Simulation summary

formula	space group	theory	result
Co₃GeSe₅	P2/m	r²SCAN	average Bader volume per Co atom 11.0 Å³; average Bader volume per Ge atom 16.9 Å³; average Bader volume per Se atom 20.0 Å³
SnSO₄	P1̄	r2SCAN + SOC	r2SCAN band gap with spin-orbit coupling 4.14 eV
beta-SrHfS₃	-	r²SCAN	5d orbital population per Hf atom (occupied states) 2.6; 3p orbital population per S atom (occupied states) 4.9; band center ε_3p − E_VBM of occupied S states -1.95 eV
FrNp₂O₇	P2/m	HSE	theoretical VBM–CBM gap 0.49 eV